Simulation summary

transition-state theory on optB88-vdW//r2SCAN+rVV10 (no better than guessing on published processes) run on bare Cu(111) versus hydroxylated monoclinic ZrO2(-111), with 4.5 bridging OH per nm², initial uptake of HfCl4 after the inhibitor butylphosphonic acid (100 Pa; a layer with a one-molecule gap in each cell wherever it stays), precursor at 10 Pa (remark: r2SCAN+rVV10 missed its lab check on sticking probabilities; first steps on ideal surfaces, not a film's selectivity; this approach missed its lab check on selectivity; uptake on Cu(111) is rough; uptake on ZrO2 is rough) finished: log10 of the uptake rate on Cu(111) over that on ZrO2 (150 °C) = -7.7, log10 of the uptake rate on Cu(111) over that on ZrO2 (250 °C) = -6.3, log10 of the uptake rate on Cu(111) over that on ZrO2 (350 °C) = -5.3